DFT results

formula & space group & functional & stiffness matrix element C44 [GPa] & Hill-averaged Poisson ratio & v$_{L}$ (polycrystal) [km/s] & polycrystalline transverse sound velocity [km/s] & elastic Debye temperature θ$_{D}$ [K] \\
\hline
MgSn2Sb2 & R-3m & PET-MAD-S 1.6 (machine-learned potential) & 23.06 & 0.266 & 3.516 & 1.986 & 215.3 \\